Simulation summary

When the Wulff shape of polar orthorhombic (Pca21) Hf0.5Zr0.5O2 (polar axis c, bare, built from the faces (001), (010), (011), (100), (101), (110), (111)) is calculated with r2SCAN+rVV10 (remark: not checked against measurements), the area share of the (111) faces is 84 %, the area share of the (100) faces is 7 %, the area share of the (010) faces is 4 %, the area share of the (001) faces is 2 %, the area share of the (110) faces is 0.0 % and the area share of the (011) faces is 2 %.